We ran ωB97M-V//r2SCAN+rVV10 on the reaction O-H* + BCl3 → O-BCl2* + HCl (first ligand exchange) on α-cristobalite SiO2(101) surface with a single-silanol density of 4.9 nm⁻² (1.63 nm² surface cell) (remark: r2SCAN+rVV10 missed its lab check on barriers; a lower path may exist; other bonds change too) and found that its activation barrier from the adsorbed state is 0.38 eV and its overall energy barrier including desorption (largest rise from any state to a later one) is 0.38 eV.
We ran HSE06-D3(BJ)//r2SCAN+rVV10 with a ωB97M-V cluster correction on the etch step (*N)SiF3 + HF(g) → *NH + SiF4(g) (HF breaking the last Si-N back bond; once the site has reacted with 2 HF; the site also has a dative bond to *NH2) on Si3N4 (amorphous, surface NH2: 4.3 nm⁻², surface NH: 4.3 nm⁻²) (1.16 nm² surface cell, reaction at Si breaking its 1.73 Å bond, initial-state bond distances 1.61, 1.61, 1.63 Å (F) and 1.73, 2.15 Å (N)) (remark: r2SCAN+rVV10 missed its lab check on barriers; a barrierless path may exist; its edge-sharing tetrahedra may be unusually reactive; one patch of a glass that a learned potential made; one site of one small amorphous model; the saddle covers only part of the step; the surface is metastable, as it has a lower form) and found that its energy barrier from the adsorbed reactants to the transition state is 1.48 eV, its saddle-point energy relative to the separated-reactant asymptote is 0.63 eV and its reverse activation energy from an intermediate is 1.86 eV.